Simulation summary

An atomically thin sheet of SnSTe (two layers, parallel, Te over S) was studied in r2SCAN+D3(BJ), where its DOS near EF (about ±0.2 eV) equals 0.292 states/eV per atom and its interlayer binding energy Eb of the two sheets equals 0.193 J m⁻².

An atomically thin sheet of tantalum disulfide (two layers, turned 180°, S over Ta) was studied in r2SCAN meta-GGA, where its DOS near EF (about ±0.2 eV) equals 0.727 states/eV per atom.

Within GGA-PBEsol, a sheet of VS2 (two layers, parallel, S over S) is found to have a DOS near EF (about ±0.2 eV) of 0.690 states/eV per atom.

Within r2SCAN meta-GGA, a sheet of NbS2 is found to have a DOS near EF (about ±0.2 eV) of 0.854 states/eV per atom.

Within LDA (VWN), an atomically thin sheet of vanadium ditelluride is found to have a DOS near EF (about ±0.2 eV) of 0.850 states/eV per atom, a near-EF spin polarization of -14.54 % and a largest local spin magnetic moment μ_spin of 0.278 μB.

Within DFT-LDA, an atomically thin sheet of SnSeTe is found to have a DOS near EF (about ±0.2 eV) of 0.438 states/eV per atom.

An atomically thin sheet of Al2PbGeI2 (two layers, parallel, I over I) was studied in PBE+D3(BJ), where its DOS near EF (about ±0.2 eV) equals 0.343 states/eV per atom and its interlayer binding energy Eb of the two sheets equals 0.192 J m⁻².

A sheet of CrPI (two layers, parallel, P over Cr) was studied in rSCAN, where its DOS near EF (about ±0.2 eV) equals 0.443 states/eV per atom, its near-EF spin polarization equals 99.89 % and its largest local spin magnetic moment μ_spin equals 2.607 μB.